Calculated properties

According to r2SCAN, the tetragonal Zn2HgMgS4 (001) surface (I-42m, #121) (top layer half a plane of Zn, then 2 S) has a calculated E_gap at the surface of 2.06 eV.
At the r2SCAN level, the triclinic Bi2S6O21 (100) surface (P-1, #2) (top layer 2 O (out of SO2), then O (out of SO), O, S (out of SO), S (out of SO2) and 2 O) shows a calculated E_gap at the surface of 4.49 eV.
At the r²SCAN+rVV10 level, the antifluorite sodium telluride (111) surface (top layer Na, then Te) shows a calculated E_gap at the surface of 2.64 eV.
At the r2SCAN level, the alpha-Cu2BaS2 (100) surface (top layer Ba, then S) shows a calculated E_gap at the surface of 1.17 eV.
According to r2SCAN, the monoclinic tripotassium hydrogen diselenate (001) surface (C2/c, #15) (top layer half a plane of K, then K and 2 O) has a calculated E_gap at the surface of 4.05 eV.
At the r²SCAN+U level, the (10-10) surface of KNiCl3 (P63cm) (ending in Cl over KNiCl) shows a calculated E_gap at the surface of 2.95 eV.
According to r2SCAN, the monoclinic palladium sulfate (001) surface (C2/c, #15) (top layer half a plane of Pd, then O) has a calculated E_gap at the surface of 0.81 eV.
At the r2SCAN level, the tetragonal Ni4Hf3Sb4 (100) surface (I-42m, #121) (top layer 2 Ni, then Hf3Sb4) shows a calculated E_gap at the surface of 0.00 eV.
According to r2SCAN, the (11-20) surface of Bi6WO12 (R-3) (ending in Bi over O and BiO) has a calculated E_gap at the surface of 2.71 eV.
According to r2SCAN, the monoclinic Cs2Ca3S4O16 (100) surface (P2_1/c, #14) (top layer O, then SO2) has a calculated E_gap at the surface of 5.25 eV.
According to r2SCAN, the c-zirconium(IV) nitride (110) surface (I-43d, #220) (top layer half a plane of Zr, then ZrN) has a calculated E_gap at the surface of 0.88 eV.
According to r2SCAN, the B20 osmium monosilicide (100) surface (top layer Os, then Si) has a calculated E_gap at the surface of 0.00 eV.
According to r2SCAN, the orthorhombic strontium plumbate (001) surface (Pnma, #62) (top layer 2 O, then O) has a calculated E_gap at the surface of 1.00 eV.
At the r²SCAN+rVV10 level, the vacancy-ordered double perovskite cesium tellurium chloride (110) surface (top layer half a plane of Cl, then Cs2TeCl2) shows a calculated E_gap at the surface of 2.66 eV.
At the r²SCAN+rVV10 level, the orthorhombic ordered W0.5Mo0.5S2 (010) surface (Amm2, #38) (top layer 2 S, then WMo) shows a calculated E_gap at the surface of 1.11 eV.
At the r2SCAN level, the (10-11) surface of Ba3FeN3 (P63/m) (ending in Ba over Ba and N) shows a calculated E_gap at the surface of 0.10 eV.
At the r2SCAN level, the (110) surface of Y3CuO6 (P-1) (ending in O over O and Y) shows a calculated E_gap at the surface of 0.91 eV.
According to r²SCAN+U, the (010) surface of AgZnNiF6 (C2/c) (ending in Zn over 2 F and NiF2) has a calculated E_gap at the surface of 0.64 eV.
At the r2SCAN level, the orthorhombic ZnSr2O3 (101) surface (Pnma, #62) (top layer Sr, then 2 O and Sr) shows a calculated E_gap at the surface of 1.33 eV.
According to r²SCAN+rVV10, the orthorhombic C7H6NNaO3S2 (012) surface (P2_12_12_1, #19) (top layer O (out of NaHOS), then H, H, H, NaHS (out of NaHOS) and HO) has a calculated E_gap at the surface of 2.25 eV.
According to r2SCAN, the orthorhombic PtP2O6 (001) surface (Pmna, #53) (top layer half a plane of O, then 2 O and PtP2) has a calculated E_gap at the surface of 0.87 eV.
According to r2SCAN, the (01-1) surface of MgS2O7 (P-1) (ending in O over S and O) has a calculated E_gap at the surface of 5.67 eV.
According to r²SCAN+rVV10, the rhombohedral Ge4As2Te7 (0001) surface (R-3m, #166) (top layer Te, then As) has a calculated E_gap at the surface of 0.14 eV.
At the r2SCAN level, the orthorhombic Rb2BiMoO8P (101) surface (Ibca, #73) (top layer half a plane of O, then O, half a plane of O and Rb) shows a calculated E_gap at the surface of 3.47 eV.